r²SCAN+rVV10 predicts that CsTaI₆ in C2/c, #15 has a bulk modulus of 14 GPa.
r2SCAN predicts that Ni₇Zn in Fm3̄m, #225 has a magnetic moment of 0.54 μB per atom.
r²SCAN+rVV10 gives GdSiBr in P3̄m1, #164 a magnetic moment of 0.00 μB per atom.
GW (G0W0 from r²SCAN) predicts that langasite-type strontium tantalum gallium silicate (start: r²SCAN) has a computed Eg of 6.70 eV.
r2SCAN predicts that the (213̄0) surface plane of ZrZn₃ in P6₃/mmc, #194 has a work function Φ of 4.42 eV.
PBEsol gives Hf2GaC in P63/mmc a bulk modulus of 150 GPa.
r2SCAN gives a neutral Si vacancy defect (Vac_Si) in Ca₄SiN₄ in P2₁/c, #14 (Si-rich) a defect formation energy of 7.72 eV.
r2SCAN gives the (110) surface plane of Ti₂ReIn in Fm3̄m, #225 a specific surface energy of 1.78 J/m².